First-principles data

PBE run on tetragonal CoGa₅Y [P4/mmm, no. 123], neutral gallium-on-cobalt antisite defect, supercell of 28 atoms finished: mean outward NN displacement Δr around the defect = 0.120 Å, max. displacement of host atoms = 0.121 Å
PBEsol run on tetragonal ordered Mg₀.₂Zn₀.₈O [I-4, no. 82], neutral magnesium-on-zinc antisite defect, supercell of 30 atoms finished: mean outward NN displacement Δr around the defect = -0.009 Å, max. displacement of host atoms = 0.016 Å
rev-vdW-DF2 run on orthorhombic BrCrO [Pmmn, no. 59], neutral missing chromium atom, supercell of 24 atoms finished: mean outward NN displacement Δr around the defect = 0.207 Å, max. displacement of host atoms = 0.273 Å
PBEsol run on rhombohedral Ag₂BiInLi₄ [R3m, no. 160], neutral missing silver atom (next to 1 Bi, 3 In and 10 Li), supercell of 32 atoms finished: mean outward NN displacement Δr around the defect = -0.004 Å, max. displacement of host atoms = 0.126 Å